Simulation summary

Task: estimate the DFT-HSE06 result for InGaAl4N2As4 (Cm) (remark: doubtful: it includes the strain energy of another functional's geometry).
Answer: energy of mixing from InAl2NAs2 and GaAl2NAs2 in the P3m1 structure -5.368 meV/atom